Computed values

bilayer with WSSe on top of PtSe2 | r2SCAN+rVV10 with HSE06 band edges | electron barrier from the lower sheet into the upper 0.725 eV
bilayer with PtSSe on top of SiH | r2SCAN+rVV10 with HSE06 band edges | electron barrier from the lower sheet into the upper -1.238 eV
bilayer with PtSTe on top of W0.5Mo0.5S2 | r2SCAN+rVV10 with HSE06 band edges | electron barrier from the lower sheet into the upper 0.189 eV
bilayer with WSeS on top of PtTe2 | r2SCAN+rVV10 with HSE06 band edges | electron barrier from the lower sheet into the upper -0.009 eV
bilayer with PtSTe on top of HfS2 | r2SCAN+rVV10 with HSE06 band edges (remark: unreliable, as it has next to no gap) | electron barrier from the lower sheet into the upper 0.963 eV
bilayer with MoTeS on top of HgI2 | r2SCAN+rVV10 with HSE06 band edges | electron barrier from the lower sheet into the upper -0.851 eV
ZrS2 on ZrSeS | r2SCAN+rVV10 with HSE06 band edges | electron barrier from the lower sheet into the upper -0.138 eV
PtSeS on PdS2 | r2SCAN+rVV10 with HSE06 band edges | electron barrier from the lower sheet into the upper -0.484 eV
bilayer with WSeS on top of ZrSe3 | r2SCAN+rVV10 with HSE06 band edges | electron barrier from the lower sheet into the upper 0.579 eV
bilayer with MoTe2 on top of GeH | r2SCAN+rVV10 with HSE06 band edges | electron barrier from the lower sheet into the upper -0.554 eV
bilayer with WSTe on top of WSSe | r2SCAN+rVV10 with HSE06 band edges | electron barrier from the lower sheet into the upper 0.322 eV
bilayer with GeSe on top of SnS2 | r2SCAN+rVV10 with HSE06 band edges (remark: unreliable, as it has next to no gap) | electron barrier from the lower sheet into the upper 1.298 eV
bilayer with arsenene on top of WSi2N4 | r2SCAN+rVV10 with HSE06 band edges | electron barrier from the lower sheet into the upper -0.553 eV
bilayer with WTeSe on top of MoSeS | r2SCAN+rVV10 with HSE06 band edges | electron barrier from the lower sheet into the upper 0.417 eV
bilayer with arsenene on top of Sb2Te2Se | r2SCAN+rVV10 with HSE06 band edges | electron barrier from the lower sheet into the upper 0.903 eV
bilayer with WSe2 on top of In2Se3-oct | r2SCAN+rVV10 with HSE06 band edges (remark: unreliable, as it has next to no gap) | electron barrier from the lower sheet into the upper 1.647 eV